When stannite Cu₂ZnSnS₄ (face: (0 0 1)) is calculated with a learned potential, on slabs that it relaxed and DFT didn't, the mean surface energy γ of the equilibrium morphology (slabs relaxed by ML force field, not by DFT) is 0.66 J/m2, the area fraction of the dominant facet family in the Wulff shape (MLIP-relaxed slabs, no DFT relaxation) is 32 %, the flatness of the Wulff construction from slabs optimized with a machine-learned interatomic potential and not with DFT is 1.49, the equilibrium crystal shape (ECS) elongation from MLFF-relaxed slabs without DFT relaxation is 1, the Wulff particle sphericity Ψ (surface slabs relaxed by a machine-learning force field, not DFT) is 0.93 and the proportion of the equilibrium habit covered by {001} faces, based on MLP-relaxed slabs without DFT re-relaxation is 30.1 %.
When YFe₄P₂ (yttrium iron phosphide) (P4₂/mnm) is calculated with a learned potential, on slabs that it relaxed and DFT didn't, the mean surface energy γ of the equilibrium morphology (slabs relaxed by ML force field, not by DFT) is 2.11 J/m2, the area fraction of the dominant facet family in the Wulff shape (MLIP-relaxed slabs, no DFT relaxation) is 51 %, the flatness of the Wulff construction from slabs optimized with a machine-learned interatomic potential and not with DFT is 1, the equilibrium crystal shape (ECS) elongation from MLFF-relaxed slabs without DFT relaxation is 1.02 and the Wulff particle sphericity Ψ (surface slabs relaxed by a machine-learning force field, not DFT) is 0.96.
We ran a learned potential, on slabs that it relaxed and DFT didn't on mullite-type Bi₂Fe₄O₉ and found that its mean surface energy γ of the equilibrium morphology (slabs relaxed by ML force field, not by DFT) is 1.03 J/m2, its area fraction of the dominant facet family in the Wulff shape (MLIP-relaxed slabs, no DFT relaxation) is 24 %, its flatness of the Wulff construction from slabs optimized with a machine-learned interatomic potential and not with DFT is 1.04, its equilibrium crystal shape (ECS) elongation from MLFF-relaxed slabs without DFT relaxation is 1 and its Wulff particle sphericity Ψ (surface slabs relaxed by a machine-learning force field, not DFT) is 0.93.
When Bi₂NiO₆ (bismuth nickel oxide) (P4₂/mnm) is calculated with a learned potential, on slabs that it relaxed and DFT didn't, the mean surface energy γ of the equilibrium morphology (slabs relaxed by ML force field, not by DFT) is 1.17 J/m2, the area fraction of the dominant facet family in the Wulff shape (MLIP-relaxed slabs, no DFT relaxation) is 33 %, the flatness of the Wulff construction from slabs optimized with a machine-learned interatomic potential and not with DFT is 1, the equilibrium crystal shape (ECS) elongation from MLFF-relaxed slabs without DFT relaxation is 1.098 and the Wulff particle sphericity Ψ (surface slabs relaxed by a machine-learning force field, not DFT) is 0.95.
We ran a learned potential, on slabs that it relaxed and DFT didn't on Sr₂Zn₂As₃ (strontium zinc arsenide) (C2/m) and found that its mean surface energy γ of the equilibrium morphology (slabs relaxed by ML force field, not by DFT) is 0.73 J/m2, its area fraction of the dominant facet family in the Wulff shape (MLIP-relaxed slabs, no DFT relaxation) is 29 %, its flatness of the Wulff construction from slabs optimized with a machine-learned interatomic potential and not with DFT is 1.04, its equilibrium crystal shape (ECS) elongation from MLFF-relaxed slabs without DFT relaxation is 1.166 and its Wulff particle sphericity Ψ (surface slabs relaxed by a machine-learning force field, not DFT) is 0.91.
We ran a learned potential, on slabs that it relaxed and DFT didn't on orthorhombic La₂TiO₅ and found that its mean surface energy γ of the equilibrium morphology (slabs relaxed by ML force field, not by DFT) is 0.98 J/m2, its area fraction of the dominant facet family in the Wulff shape (MLIP-relaxed slabs, no DFT relaxation) is 56 %, its flatness of the Wulff construction from slabs optimized with a machine-learned interatomic potential and not with DFT is 1.22, its equilibrium crystal shape (ECS) elongation from MLFF-relaxed slabs without DFT relaxation is 1.26 and its Wulff particle sphericity Ψ (surface slabs relaxed by a machine-learning force field, not DFT) is 0.878.
We ran a learned potential, on slabs that it relaxed and DFT didn't on Sc4BiS2 (Cmcm) and found that its mean surface energy γ of the equilibrium morphology (slabs relaxed by ML force field, not by DFT) is 1.04 J/m2, its area fraction of the dominant facet family in the Wulff shape (MLIP-relaxed slabs, no DFT relaxation) is 51 %, its flatness of the Wulff construction from slabs optimized with a machine-learned interatomic potential and not with DFT is 1.004, its equilibrium crystal shape (ECS) elongation from MLFF-relaxed slabs without DFT relaxation is 1.22 and its Wulff particle sphericity Ψ (surface slabs relaxed by a machine-learning force field, not DFT) is 0.91.
We ran a learned potential, on slabs that it relaxed and DFT didn't on half-Heusler YPdBi (F-43m) and found that its mean surface energy γ of the equilibrium morphology (slabs relaxed by ML force field, not by DFT) is 1.282 J/m2, its area fraction of the dominant facet family in the Wulff shape (MLIP-relaxed slabs, no DFT relaxation) is 47 %, its flatness of the Wulff construction from slabs optimized with a machine-learned interatomic potential and not with DFT is 1, its equilibrium crystal shape (ECS) elongation from MLFF-relaxed slabs without DFT relaxation is 1 and its Wulff particle sphericity Ψ (surface slabs relaxed by a machine-learning force field, not DFT) is 0.95.
We ran a learned potential, on slabs that it relaxed and DFT didn't on MgZn3Se4 (I-42m) (face: (1 0 0)) and found that its mean surface energy γ of the equilibrium morphology (slabs relaxed by ML force field, not by DFT) is 0.56 J/m2, its area fraction of the dominant facet family in the Wulff shape (MLIP-relaxed slabs, no DFT relaxation) is 66 %, its flatness of the Wulff construction from slabs optimized with a machine-learned interatomic potential and not with DFT is 1.02, its equilibrium crystal shape (ECS) elongation from MLFF-relaxed slabs without DFT relaxation is 1, its Wulff particle sphericity Ψ (surface slabs relaxed by a machine-learning force field, not DFT) is 0.909 and its proportion of the equilibrium habit covered by {100} faces, based on MLP-relaxed slabs without DFT re-relaxation is 0.00 %.
When Ba₅V₅O₁₄ (barium vanadium oxide) (P3̄m1) is calculated with a learned potential, on slabs that it relaxed and DFT didn't, the mean surface energy γ of the equilibrium morphology (slabs relaxed by ML force field, not by DFT) is 1.05 J/m2, the area fraction of the dominant facet family in the Wulff shape (MLIP-relaxed slabs, no DFT relaxation) is 32 %, the flatness of the Wulff construction from slabs optimized with a machine-learned interatomic potential and not with DFT is 1, the equilibrium crystal shape (ECS) elongation from MLFF-relaxed slabs without DFT relaxation is 1.07 and the Wulff particle sphericity Ψ (surface slabs relaxed by a machine-learning force field, not DFT) is 0.97.
We ran a learned potential, on slabs that it relaxed and DFT didn't on Ba₃(AsO₄)₂ (R3̄m) and found that its mean surface energy γ of the equilibrium morphology (slabs relaxed by ML force field, not by DFT) is 0.77 J/m2, its area fraction of the dominant facet family in the Wulff shape (MLIP-relaxed slabs, no DFT relaxation) is 22 %, its flatness of the Wulff construction from slabs optimized with a machine-learned interatomic potential and not with DFT is 1.23, its equilibrium crystal shape (ECS) elongation from MLFF-relaxed slabs without DFT relaxation is 1 and its Wulff particle sphericity Ψ (surface slabs relaxed by a machine-learning force field, not DFT) is 0.96.
We ran a learned potential, on slabs that it relaxed and DFT didn't on intermetallic Hf₅GaSn₃ (P6₃/mcm) and found that its mean surface energy γ of the equilibrium morphology (slabs relaxed by ML force field, not by DFT) is 1.81 J/m2, its area fraction of the dominant facet family in the Wulff shape (MLIP-relaxed slabs, no DFT relaxation) is 41.8 %, its flatness of the Wulff construction from slabs optimized with a machine-learned interatomic potential and not with DFT is 1, its equilibrium crystal shape (ECS) elongation from MLFF-relaxed slabs without DFT relaxation is 1.03 and its Wulff particle sphericity Ψ (surface slabs relaxed by a machine-learning force field, not DFT) is 0.95.
When SrTiGeO₅ (P2₁/c) is calculated with a learned potential, on slabs that it relaxed and DFT didn't, the mean surface energy γ of the equilibrium morphology (slabs relaxed by ML force field, not by DFT) is 1.12 J/m2, the area fraction of the dominant facet family in the Wulff shape (MLIP-relaxed slabs, no DFT relaxation) is 29 %, the flatness of the Wulff construction from slabs optimized with a machine-learned interatomic potential and not with DFT is 1.59, the equilibrium crystal shape (ECS) elongation from MLFF-relaxed slabs without DFT relaxation is 1.1 and the Wulff particle sphericity Ψ (surface slabs relaxed by a machine-learning force field, not DFT) is 0.896.
We ran a learned potential, on slabs that it relaxed and DFT didn't on ZrTaN₂ (zirconium tantalum nitride) (P4/mmm) (face: (0 0 1)) and found that its mean surface energy γ of the equilibrium morphology (slabs relaxed by ML force field, not by DFT) is 1.91 J/m2, its area fraction of the dominant facet family in the Wulff shape (MLIP-relaxed slabs, no DFT relaxation) is 55 %, its flatness of the Wulff construction from slabs optimized with a machine-learned interatomic potential and not with DFT is 1, its equilibrium crystal shape (ECS) elongation from MLFF-relaxed slabs without DFT relaxation is 1.05, its Wulff particle sphericity Ψ (surface slabs relaxed by a machine-learning force field, not DFT) is 0.86 and its proportion of the equilibrium habit covered by {001} faces, based on MLP-relaxed slabs without DFT re-relaxation is 25.6 %.
We ran a learned potential, on slabs that it relaxed and DFT didn't on AgCr₃O₈ (silver chromium oxide) (C2/m) and found that its mean surface energy γ of the equilibrium morphology (slabs relaxed by ML force field, not by DFT) is 0.57 J/m2, its area fraction of the dominant facet family in the Wulff shape (MLIP-relaxed slabs, no DFT relaxation) is 42 %, its flatness of the Wulff construction from slabs optimized with a machine-learned interatomic potential and not with DFT is 1.59, its equilibrium crystal shape (ECS) elongation from MLFF-relaxed slabs without DFT relaxation is 1.12 and its Wulff particle sphericity Ψ (surface slabs relaxed by a machine-learning force field, not DFT) is 0.874.
We ran a learned potential, on slabs that it relaxed and DFT didn't on Sc₃As₂ (scandium arsenide) (Pnma) and found that its mean surface energy γ of the equilibrium morphology (slabs relaxed by ML force field, not by DFT) is 1.34 J/m2, its area fraction of the dominant facet family in the Wulff shape (MLIP-relaxed slabs, no DFT relaxation) is 24 %, its flatness of the Wulff construction from slabs optimized with a machine-learned interatomic potential and not with DFT is 1.08, its equilibrium crystal shape (ECS) elongation from MLFF-relaxed slabs without DFT relaxation is 1.03 and its Wulff particle sphericity Ψ (surface slabs relaxed by a machine-learning force field, not DFT) is 0.95.
When La₂Ni₅B₄ (lanthanum nickel boride) (C2/m) is calculated with a learned potential, on slabs that it relaxed and DFT didn't, the mean surface energy γ of the equilibrium morphology (slabs relaxed by ML force field, not by DFT) is 1.90 J/m2, the area fraction of the dominant facet family in the Wulff shape (MLIP-relaxed slabs, no DFT relaxation) is 24 %, the flatness of the Wulff construction from slabs optimized with a machine-learned interatomic potential and not with DFT is 1.148, the equilibrium crystal shape (ECS) elongation from MLFF-relaxed slabs without DFT relaxation is 1.07 and the Wulff particle sphericity Ψ (surface slabs relaxed by a machine-learning force field, not DFT) is 0.94.
When CuHgF₄ (copper mercury fluoride) (I4/mcm) (face: (0 0 1)) is calculated with a learned potential, on slabs that it relaxed and DFT didn't, the mean surface energy γ of the equilibrium morphology (slabs relaxed by ML force field, not by DFT) is 0.53 J/m2, the area fraction of the dominant facet family in the Wulff shape (MLIP-relaxed slabs, no DFT relaxation) is 39 %, the flatness of the Wulff construction from slabs optimized with a machine-learned interatomic potential and not with DFT is 1, the equilibrium crystal shape (ECS) elongation from MLFF-relaxed slabs without DFT relaxation is 1.25, the Wulff particle sphericity Ψ (surface slabs relaxed by a machine-learning force field, not DFT) is 0.94 and the proportion of the equilibrium habit covered by {001} faces, based on MLP-relaxed slabs without DFT re-relaxation is 0.00 %.
We ran a learned potential, on slabs that it relaxed and DFT didn't on NiSeO4 (Cmcm) and found that its mean surface energy γ of the equilibrium morphology (slabs relaxed by ML force field, not by DFT) is 0.77 J/m2, its area fraction of the dominant facet family in the Wulff shape (MLIP-relaxed slabs, no DFT relaxation) is 42 %, its flatness of the Wulff construction from slabs optimized with a machine-learned interatomic potential and not with DFT is 1.35, its equilibrium crystal shape (ECS) elongation from MLFF-relaxed slabs without DFT relaxation is 1.03 and its Wulff particle sphericity Ψ (surface slabs relaxed by a machine-learning force field, not DFT) is 0.91.
We ran a learned potential, on slabs that it relaxed and DFT didn't on BiInO₄ (bismuth indium oxide) (Cmmm) and found that its mean surface energy γ of the equilibrium morphology (slabs relaxed by ML force field, not by DFT) is 1.11 J/m2, its area fraction of the dominant facet family in the Wulff shape (MLIP-relaxed slabs, no DFT relaxation) is 38 %, its flatness of the Wulff construction from slabs optimized with a machine-learned interatomic potential and not with DFT is 1.42, its equilibrium crystal shape (ECS) elongation from MLFF-relaxed slabs without DFT relaxation is 1.29 and its Wulff particle sphericity Ψ (surface slabs relaxed by a machine-learning force field, not DFT) is 0.88.
We ran a learned potential, on slabs that it relaxed and DFT didn't on Zn₂TaN₃ (zinc tantalum nitride) (Cmc2₁) and found that its mean surface energy γ of the equilibrium morphology (slabs relaxed by ML force field, not by DFT) is 1.72 J/m2, its area fraction of the dominant facet family in the Wulff shape (MLIP-relaxed slabs, no DFT relaxation) is 33 %, its flatness of the Wulff construction from slabs optimized with a machine-learned interatomic potential and not with DFT is 1.32, its equilibrium crystal shape (ECS) elongation from MLFF-relaxed slabs without DFT relaxation is 1.14 and its Wulff particle sphericity Ψ (surface slabs relaxed by a machine-learning force field, not DFT) is 0.915.
We ran a learned potential, on slabs that it relaxed and DFT didn't on Tb4ZnSe3 (I4/mmm) (face: (0 0 1)) and found that its mean surface energy γ of the equilibrium morphology (slabs relaxed by ML force field, not by DFT) is 0.89 J/m2, its area fraction of the dominant facet family in the Wulff shape (MLIP-relaxed slabs, no DFT relaxation) is 61 %, its flatness of the Wulff construction from slabs optimized with a machine-learned interatomic potential and not with DFT is 1.01, its equilibrium crystal shape (ECS) elongation from MLFF-relaxed slabs without DFT relaxation is 1, its Wulff particle sphericity Ψ (surface slabs relaxed by a machine-learning force field, not DFT) is 0.83 and its proportion of the equilibrium habit covered by {001} faces, based on MLP-relaxed slabs without DFT re-relaxation is 30.3 %.
We ran a learned potential, on slabs that it relaxed and DFT didn't on GaTe (gallium telluride) (I4/mcm) (face: (0 0 1)) and found that its mean surface energy γ of the equilibrium morphology (slabs relaxed by ML force field, not by DFT) is 0.39 J/m2, its area fraction of the dominant facet family in the Wulff shape (MLIP-relaxed slabs, no DFT relaxation) is 25 %, its flatness of the Wulff construction from slabs optimized with a machine-learned interatomic potential and not with DFT is 1, its equilibrium crystal shape (ECS) elongation from MLFF-relaxed slabs without DFT relaxation is 1.72, its Wulff particle sphericity Ψ (surface slabs relaxed by a machine-learning force field, not DFT) is 0.93 and its proportion of the equilibrium habit covered by {001} faces, based on MLP-relaxed slabs without DFT re-relaxation is 0.00 %.
We ran a learned potential, on slabs that it relaxed and DFT didn't on VSiO₃ (C2/c) (face: (1 0 1)) and found that its mean surface energy γ of the equilibrium morphology (slabs relaxed by ML force field, not by DFT) is 1.52 J/m2, its area fraction of the dominant facet family in the Wulff shape (MLIP-relaxed slabs, no DFT relaxation) is 33 %, its flatness of the Wulff construction from slabs optimized with a machine-learned interatomic potential and not with DFT is 1.11, its equilibrium crystal shape (ECS) elongation from MLFF-relaxed slabs without DFT relaxation is 1.212, its Wulff particle sphericity Ψ (surface slabs relaxed by a machine-learning force field, not DFT) is 0.91 and its proportion of the equilibrium habit covered by {101} faces, based on MLP-relaxed slabs without DFT re-relaxation is 11 %.